Computed values

φ-AgIn2 (I4/mcm), Lu substituting for In, 1 in 16; DFT-LDA; density of states within about 0.4 eV of the Fermi level 0.398 states/eV per atom
tetragonal Co4AlSi3Ge4 (#121); LAK; density of states within about 0.4 eV of the Fermi level 0.464 states/eV per atom
tetragonal NiCo2Te4 (#141); optB86b-vdW; density of states within about 0.4 eV of the Fermi level 0.450 states/eV per atom
rhombohedral Nb7Rh (#166); DFT (PBEsol); density of states within about 0.4 eV of the Fermi level 0.875 states/eV per atom
orthorhombic MgLa2Zn4In3 (#21), Hg(In) (4-fold site), substituted fraction x = 1/9; DFT (PBEsol); density of states within about 0.4 eV of the Fermi level 0.433 states/eV per atom
Sr3Pd4Bi2Sb2 (P-3m1); HSEsol; density of states within about 0.4 eV of the Fermi level 0.259 states/eV per atom
rhombohedral MgCr5TeSe7 (#160); OFR2 (remark: doubtful: the average over energy may be far from the value at the Fermi level itself, and can even change the other way); density of states within about 0.4 eV of the Fermi level 0.298 states/eV per atom
Sr5Pt2Sn (I4/mcm), Ca substituting for Sr (3-fold site), 10% Ca; HSE12; density of states within about 0.4 eV of the Fermi level 0.432 states/eV per atom
orthorhombic Ca2MgAu3Al4 (#21), Pb(Al) (site 1 of 3), substituted fraction x = 1/12; OFR2; density of states within about 0.4 eV of the Fermi level 0.487 states/eV per atom
rhombohedral CoCuAl3 (#160); DFT (PBEsol); density of states within about 0.4 eV of the Fermi level 0.716 states/eV per atom; spin polarisation near the Fermi level -28.81 %; largest spin moment on one atom 0.887 μB
orthorhombic PtPd2Al (#69); DFT (r2SCAN); density of states within about 0.4 eV of the Fermi level 0.542 states/eV per atom
TiAl3-type Pd3In (#139), Sb(Pd) (site 2 of 2), with 4.17% antimony; r²SCAN+rVV10 (remark: doubtful: the average over energy may be far from the value at the Fermi level itself, and can even change the other way); density of states within about 0.4 eV of the Fermi level 0.415 states/eV per atom
tetragonal MgRh5Zn4 (#123), Ga(Zn) (site 2 of 2), substituted fraction x = 1/16; DFT (r2SCAN) (remark: doubtful: the average over energy may be far from the value at the Fermi level itself, and can even change the other way); density of states within about 0.4 eV of the Fermi level 0.659 states/eV per atom
trigonal TlMnVBr6 (#149), H(i)^0, 27-atom supercell; DFT (r2SCAN); density of states within about 0.4 eV of the Fermi level 0.200 states/eV per atom; spin polarisation near the Fermi level 100 %; net spin moment of the cell 22 μB; largest spin moment on one atom 4.582 μB
monoclinic La5TaNbO12 (#5); BEEF-vdW; density of states within about 0.4 eV of the Fermi level 0.113 states/eV per atom
Mo2V2S7Te (P3m1); SOGGA; density of states within about 0.4 eV of the Fermi level 0.369 states/eV per atom; spin polarisation near the Fermi level -16.23 %; largest spin moment on one atom 0.725 μB
orthorhombic Y4Sb3S (#65); HSE12; density of states within about 0.4 eV of the Fermi level 0.219 states/eV per atom
triclinic Ru10Pd2Ga11Pb (#1); DFT (PBEsol); density of states within about 0.4 eV of the Fermi level 0.565 states/eV per atom
trigonal Co3Ni2Cu5 (#156), Pd(Cu) (site 2 of 5), with 20% palladium; optB88-vdW; density of states within about 0.4 eV of the Fermi level 0.798 states/eV per atom; spin polarisation near the Fermi level -52.99 %; net spin moment of the cell 6.137 μB; largest spin moment on one atom 1.688 μB
monoclinic Y3Ir2Ga9 (#12); optPBE-vdW; density of states within about 0.4 eV of the Fermi level 0.271 states/eV per atom
L12 Pt3In (Pm-3m), W substituting for In, 1 in 8; AM05; density of states within about 0.4 eV of the Fermi level 0.580 states/eV per atom
trigonal Hf6NO (#163), Zr(Hf), with 8.33% zirconium; DFT (PBEsol); density of states within about 0.4 eV of the Fermi level 0.559 states/eV per atom
orthorhombic HfTi3Ga2 (#26), Vac(Ga)^0 (next to 1 Hf and 8 Ti), 24-atom supercell; r²SCAN-L; density of states within about 0.4 eV of the Fermi level 1.202 states/eV per atom
TaIrSi (Pnma), Hf substituting for Ta, 12.5% Hf; SCAN+rVV10; density of states within about 0.4 eV of the Fermi level 0.319 states/eV per atom
rhombohedral Ta2Nb4MoC7 (#166), Sn(Ta), with 16.7% tin; DFT (PBEsol); density of states within about 0.4 eV of the Fermi level 0.363 states/eV per atom
rhombohedral Sc8CS4 (#166), Zr(Sc) (4-fold site), with 12.5% zirconium; DFT (PBEsol); density of states within about 0.4 eV of the Fermi level 0.546 states/eV per atom
tetragonal Ti3IrO (#140); PBEsol+U; density of states within about 0.4 eV of the Fermi level 0.674 states/eV per atom
TiCo (Pnma); hybrid DFT (HSE06); density of states within about 0.4 eV of the Fermi level 0.606 states/eV per atom
MoFeIr6 (P4/mmm), W substituting for Mo, 1 in 4; MS1 (remark: not the ground state); density of states within about 0.4 eV of the Fermi level 0.722 states/eV per atom; spin polarisation near the Fermi level 15.51 %; net spin moment of the cell 15.19 μB; largest spin moment on one atom 3.232 μB
orthorhombic IrFe3Ru5 (#44); hybrid DFT (HSE06); density of states within about 0.4 eV of the Fermi level 0.727 states/eV per atom; spin polarisation near the Fermi level -19.05 %; largest spin moment on one atom 3.237 μB
monoclinic Ti7CuAl6 (#10), Zr(Ti) (site 2 of 4), substituted fraction x = 1/14; DFT (r2SCAN); density of states within about 0.4 eV of the Fermi level 0.845 states/eV per atom
tetragonal Sc5Pt4Ga (#123); DFT (PBEsol); density of states within about 0.4 eV of the Fermi level 0.613 states/eV per atom